Simulation summary

## La₄Si₂O₇S₃ [No. 141], V_La, site 16h at 0 0.01 0.34, in the growth that favours it most
r2SCAN with HSE06 band edges results
energy of formation for net charge +2 with the electron chemical potential at the VBM: 1.89 eV

## rock-salt BaO, Na_Ba, in the growth that favours it most
r2SCAN with HSE06 band edges results
energy of formation for net charge +1 with the electron chemical potential at the VBM: 1.06 eV
energy of formation for net charge 0 with the electron chemical potential at the VBM: 1.20 eV
energy of formation for net charge -1 with the electron chemical potential at the VBM: 1.55 eV

## TaMg₂N₃ [No. 12], W_Ta, in the growth that favours it most
r2SCAN with HSE06 band edges results
remark: further charges may be stable
energy of formation for net charge +1 with the electron chemical potential at the VBM: -0.74 eV
energy of formation for net charge 0 with the electron chemical potential at the VBM: 1.14 eV

## ZnInGaO4 [R3m], Ba on Zn's site, in the growth that favours it most
r2SCAN with HSE06 band edges results
energy of formation for net charge 0 with the electron chemical potential at the VBM: 2.54 eV

## TiO₂(B) [No. 12], Ni_Ti, site 4i at 0.1 0 0.21, in the growth that favours it most
r2SCAN with HSE06 band edges results
energy of formation for net charge +3 with the electron chemical potential at the VBM: -1.07 eV

## Mg₃BN₃ [No. 123], Mn_Mg, site 1a at 0 0 0, in the growth that favours it most
r2SCAN with HSE06 band edges results
remark: further charges may be stable
energy of formation for net charge +1 with the electron chemical potential at the VBM: -1.14 eV

## double perovskite ScCa₂SbO₆, Fe_Sc, in the growth that favours it most
r2SCAN with HSE06 band edges results
remark: further charges may be stable
energy of formation for net charge +1 with the electron chemical potential at the VBM: -1.30 eV
energy of formation for net charge 0 with the electron chemical potential at the VBM: 0.09 eV

## Ba2TmNbO6 [Fm-3m], F on O's site, in the growth that favours it most
r2SCAN with HSE06 band edges results
remark: further charges may be stable
energy of formation for net charge 0 with the electron chemical potential at the VBM: 0.81 eV

## cubic In₅AgS₈, Mn_In, site 16e at 0.63 0.63 0.63, in the growth that favours it most
r2SCAN with HSE06 band edges results
energy of formation for net charge +1 with the electron chemical potential at the VBM: -0.33 eV
energy of formation for net charge 0 with the electron chemical potential at the VBM: 0.41 eV
energy of formation for net charge -1 with the electron chemical potential at the VBM: 1.54 eV

## fergusonite YNbO4 [C2/c], Nb on Y's site, in the growth that favours it most
r2SCAN with HSE06 band edges results
remark: further charges may be stable
energy of formation for net charge +2 with the electron chemical potential at the VBM: -6.16 eV
energy of formation for net charge +1 with the electron chemical potential at the VBM: -2.82 eV
energy of formation for net charge 0 with the electron chemical potential at the VBM: 1.31 eV

## BiF₅ [No. 87], W_Bi, in equilibrium with the phases into which the crystal would decompose
r2SCAN+rVV10 with HSE06 band edges results
remark: further charges may be stable
energy of formation for net charge +1 with the electron chemical potential at the VBM: -1.39 eV

## Al₂Cs₃Sb₃ [No. 11], Alᵢ, in the growth that favours it most
r2SCAN+rVV10 with HSE06 band edges results
energy of formation for net charge -1 with the electron chemical potential at the VBM: 3.56 eV

## SnBeP₂ [No. 122], Snᵢ, in the growth that favours it most
r2SCAN with HSE06 band edges results
remark: further charges may be stable
energy of formation for net charge +4 with the electron chemical potential at the VBM: 2.95 eV
energy of formation for net charge +3 with the electron chemical potential at the VBM: 2.71 eV
energy of formation for net charge +2 with the electron chemical potential at the VBM: 3.13 eV

## Mg₂BaP₂ [No. 164], Mg_Ba, in the growth that favours it most
r2SCAN+rVV10 with HSE06 band edges results
remark: further charges may be stable
energy of formation for net charge +4 with the electron chemical potential at the VBM: 1.74 eV
energy of formation for net charge +3 with the electron chemical potential at the VBM: 1.08 eV
energy of formation for net charge +2 with the electron chemical potential at the VBM: 0.88 eV

## TiZr₃O₈ [No. 121], Nb_Ti, in the growth that favours it most
r2SCAN with HSE06 band edges results
remark: further charges may be stable
energy of formation for net charge +1 with the electron chemical potential at the VBM: -3.57 eV
energy of formation for net charge 0 with the electron chemical potential at the VBM: 0.79 eV

## ZnCd₃O₄ [No. 31], Al_Zn, in the growth that favours it most
r2SCAN with HSE06 band edges results
remark: further charges may be stable; Its formation energy is below zero at every Fermi level, so either the crystal takes up this defect in bulk, or a competing phase that would limit it isn't listed
energy of formation for net charge 0 with the electron chemical potential at the VBM: -0.85 eV

## TeO₂ [No. 43], C_O, in the growth that favours it most
r2SCAN with HSE06 band edges results
energy of formation for net charge +3 with the electron chemical potential at the VBM: -1.75 eV

## InPrO₃ perovskite, Inᵢ, in the growth that favours it most
r2SCAN with HSE06 band edges results
remark: further charges may be stable
energy of formation for net charge +2 with the electron chemical potential at the VBM: 0.12 eV

## Hf2(CN2)N2 [P-3m1], Ni on Hf's site, in equilibrium with the phases into which the crystal would decompose
r2SCAN with HSE06 band edges results
energy of formation for net charge -4 with the electron chemical potential at the VBM: 12.77 eV

## GeTe₂O₆ [No. 14], Te_Ge, in the growth that favours it most
r2SCAN with HSE06 band edges results
remark: further charges may be stable
energy of formation for net charge +2 with the electron chemical potential at the VBM: -3.62 eV
energy of formation for net charge +1 with the electron chemical potential at the VBM: -0.70 eV
energy of formation for net charge 0 with the electron chemical potential at the VBM: 1.87 eV

## tetragonal NbLaO₄, Oᵢ, in the growth that favours it most
r2SCAN with HSE06 band edges results
energy of formation for net charge +2 with the electron chemical potential at the VBM: 0.49 eV

## NbTaLi₂O₆ [No. 146], V_Nb, in the growth that favours it most
r2SCAN with HSE06 band edges results
remark: further charges may be stable
energy of formation for net charge +3 with the electron chemical potential at the VBM: 2.24 eV
energy of formation for net charge +1 with the electron chemical potential at the VBM: 5.53 eV

## Sr6TiO8 [Fm-3m], Nb on Ti's site, in the growth that favours it most
r2SCAN with HSE06 band edges results
remark: further charges may be stable
energy of formation for net charge +1 with the electron chemical potential at the VBM: -4.56 eV

## CsK₂HoP₂O₈ [No. 164], K_Ho, in the growth that favours it most
r2SCAN with HSE06 band edges results
remark: further charges may be stable
energy of formation for net charge -1 with the electron chemical potential at the VBM: 3.54 eV
energy of formation for net charge -2 with the electron chemical potential at the VBM: 5.86 eV

## MgCu₂O₄ [No. 88], Cu_Mg, in equilibrium with the phases into which the crystal would decompose
r2SCAN with HSE06 band edges results
energy of formation for net charge 0 with the electron chemical potential at the VBM: 0.67 eV

## TiZrPb₂O₆ [No. 160], Nb_Ti, in the growth that favours it most
r2SCAN with HSE06 band edges results
remark: further charges may be stable
energy of formation for net charge +1 with the electron chemical potential at the VBM: -2.32 eV

## zinc-blende AlN, Al_N, in the growth that favours it most
r2SCAN with HSE06 band edges results
remark: further charges may be stable
energy of formation for net charge +4 with the electron chemical potential at the VBM: -2.65 eV
energy of formation for net charge +3 with the electron chemical potential at the VBM: -0.60 eV

## CaGe₂O₅ [No. 2], La_Ca, in the growth that favours it most
r2SCAN with HSE06 band edges results
remark: further charges may be stable
energy of formation for net charge -1 with the electron chemical potential at the VBM: 7.06 eV

## Al17O21N3 [P1], N on O's site, site 1a at 0.15 0.9 0.17, in the growth that favours it most
r2SCAN with HSE06 band edges results
remark: further charges may be stable
energy of formation for net charge 0 with the electron chemical potential at the VBM: 2.14 eV

## Ag₂ErTbSe₄ [No. 35], Mn_Er, in the growth that favours it most
r2SCAN with HSE06 band edges results
remark: further charges may be stable
energy of formation for net charge -1 with the electron chemical potential at the VBM: 0.90 eV

## Ba₃SiO₅ [No. 140], Cl_O, site 4c at 0 0 0, in the growth that favours it most
r2SCAN with HSE06 band edges results
remark: further charges may be stable
energy of formation for net charge +1 with the electron chemical potential at the VBM: -2.00 eV

## SnZn₂O₄ [No. 65], Sb_Sn, in the growth that favours it most
r2SCAN with HSE06 band edges results
remark: further charges may be stable
energy of formation for net charge 0 with the electron chemical potential at the VBM: 0.17 eV